Simulation summary

We ran vdW-DF2 on ZrTi3S8 in R-3m (remark: doubtful: the cell and its end members may not have kept one structure) and found that its TiS2–ZrS2 mixing energy (Fd-3m endmembers as reference) is 9.049 meV atom⁻¹.

When ordered Zr0.5Ti0.5S2 in #74 is calculated with SevenNet-0 (machine-learned potential) (remark: doubtful: the cell and its end members may not have kept one structure), the TiS2–ZrS2 mixing energy (Fd-3m endmembers as reference) is 14.75 meV atom⁻¹.